Simulation summary

compound  system  method  remark  result
reaction Mo(C6H6)2* → Mo(cyclo[CCHCHCHCHCH])(C6H6)* + H* on Mo(321) precovered with 10.8 O per nm²  slab area 1.67 × 10⁻¹⁴ cm² per cell  RPBE//rev-vdW-DF2  any barrier to entering the layer is left out  saddle-point energy with respect to the gaseous reactant 0.85 eV
zincblende zinc telluride  aluminum–nitrogen defect pair (Al(Zn)–N(Te)), charge 0, C3v symmetry, local vibrational mode: the highest of 4 found about its light atoms, shared by the defect's Al and N  RPBE at r2SCAN's lattice  further local modes may be missing  harmonic frequency calculated in the 64-atom host supercell with one k-point 636 cm^-1